Formula & System & Functional & Remark & E$_{seg}$ at the most stable site vs. the same site type in bulk MoSi$_2$ (negative if bound) [eV] \\
\hline
substitutional Mo on the Si site at the (112)[1$\bar{1}$0] symmetric tilt grain boundary of C11b MoSi$_2$ & 1.22 solute atoms per nm² & r2SCAN & not checked against measurements & -2.73 \\